First-principles data

DD-PBE0 on HSE06 geometries predicts that an In-vacancy complex (VSi–InSi) in diamond cubic silicon (Fd-3m) (charge 0, spin 1/2, about C2h symmetry, nucleus: Si with 4 Si at 2.35 to 2.36 Å, 3.91 Å from the atom with the most spin, mean of 4 alike) (remark: sensitive to the k-mesh) has a net spin on the atom (in its Voronoi cell) of 0.019 electrons.
HSE06 predicts that the C vacancy neighboring a Mg substitutional on Si (VC–MgSi) in 4H-silicon carbide (4H polytype, charge -1, spin 1/2, on the hexagonal site of C and the quasi-cubic site of Si, about Cs symmetry, nucleus: Si with 3 C at 1.87 to 1.91 Å, 3.2 Å from the atom with the most spin, mean of 2 alike) has a net spin on the atom (in its Voronoi cell) of 0.095 electrons, a net s spin on the atom (in its PAW sphere) of 0.007 electrons, a net p spin on the atom (in its PAW sphere) of 0.025 electrons and a net d spin on the atom (in its PAW sphere) of 0.006 electrons.